With PW91, we obtain for trigonal ordered Ga0.875Al0.125As (P3m1) a computed energy band gap of 0.58 eV.